Computed values

r²SCAN+rVV10 run on Bi3/H-Si(111), with one H on every top Si atom, most stable cluster geometry obtained, surface reaction not included (remark: this method missed its lab check) finished: E_b = (E_slab + n E_atom − E_cluster/slab)/n = 1.61 eV